| Formula | Symmetry | Method | Result |
|---|---|---|---|
| Y3Ru2Pt | P4/mmm, #123 | r²SCAN | Drude plasma energy ħΩ_p 4.59 eV; v_F,rms 6.48 ×10⁵ m/s; product of resistivity and mean free path 16.2 ×10⁻¹⁶ Ω m²; lowest plasma frequency ω_p 4.14 eV; highest plasma frequency ω_p in any direction 5.40 eV; product of resistivity and electron mean free path along the most favourable axis 12.9 ×10⁻¹⁶ Ω m² |
| C16H20CoMo6N6O22 | P-1, #2 | r2SCAN+rVV10 | formation energy per atom -0.88 eV atom⁻¹ |